DFT results

At the HSE06 ΔSCF on r²SCAN+rVV10 geometries level, a C atom (in a molecule with no bond to the surface; bonded to 2 H, O and C; one of 4 alike) of intact adsorbed Si(OEt)4 on SiO2(101) (α-cristobalite, OSiMe3: 2.4 nm⁻², OH: 2.4 nm⁻²) (surface concentration Γ = 0.61 nm⁻²) (remark: not checked against measurements; one of several forms of this termination) shows a ΔE_B C 1s (ref. C bonded to 2 H, O and C in gaseous TEOS) of -0.64 eV.